Task: estimate the r2SCAN result for orthorhombic Fr2Na2TeSe [Imma].
Answer: Se–neighbour distance averaged over the 4 closest atoms 2.978 Å